First-principles data

crystal, symmetry, case, theory, surface energy [J/m2]
CaPbTe2, R-3m, (10-17) surface, r²SCAN+rVV10, 0.46